Calculated properties

OH-terminated amorphous Ta<sub>2</sub>O<sub>5</sub> (4.7 OH nm⁻²), surface Ta atom (bonded to 5 O, and to N of the adsorbate; 3.7 Å below the adsorbate-free surface's top heavy atom) beside the adsorbed product of the step O-Ti(NMe2)3* + H2O → O-Ti(NMe2)2(OH)* + HNMe2 (earlier: Ti(NMe2)4 binds at O-H and loses NMe2 as HNMe2), coverage 0.79 per nm² / r2SCAN+rVV10 (remark: one small patch, and a learned potential made the glass; the surface is metastable, as it has a lower form; the product may have lower forms) / minimum Ta–O bond length 1.93 Å / largest bond length d(Ta–O) 2.06 Å / substrate–adsorbate bond distance d(Ta–N) 2.26 Å